{"compound": "cubic perovskite CsSrF3", "method": "HSE06 hybrid DFT", "volume [A^3/atom]": 22.0}
{"compound": "BeAlReO6", "space_group": "P21", "method": "r2SCAN+rVV10", "magnetic moment per atom [Bohr magnetons per atom]": 0.00}
{"compound": "β-NiGa", "method": "r2SCAN+rVV10", "magnetic moment per atom [Bohr magnetons per atom]": 0.00}
{"compound": "Cs3SbBr6", "space_group": "R-3", "method": "DD-RSH-CAM with spin-orbit coupling", "calculated difference between the lowest direct and fundamental band gaps (E_dir − E_g) in DD-RSH-CAM [eV]": 0.04}